Simulation summary

formula & symmetry & functional & result \\
\hline
gadolinium sulfofluoride (GdSF) & P4/nmm & r²SCAN & unsigned quadrupole coupling constant (QCC) of S 4.52 MHz; frequency of the uppermost S NQR line 2.26 MHz; Vzz at the F nucleus 1.53 ×10²¹ V/m²; asymmetry parameter of the electric field gradient at F 0.00 \\
CuInW2O8 & C2/c & r²SCAN & unsigned quadrupole coupling constant (QCC) of In 84.6 MHz; frequency of the uppermost In NQR line 13.9 MHz; Vzz at the W nucleus 16.7 ×10²¹ V/m²; asymmetry parameter of the electric field gradient at W 0.42 \\
Ba2Pt2Zn & Fdd2 & r²SCAN & unsigned quadrupole coupling constant (QCC) of Zn 21.0 MHz; frequency of the uppermost Zn NQR line 6.29 MHz \\
MgCoZn11 & C2/m & r²SCAN & unsigned quadrupole coupling constant (QCC) of Co 14.2 MHz; frequency of the uppermost Co NQR line 2.84 MHz \\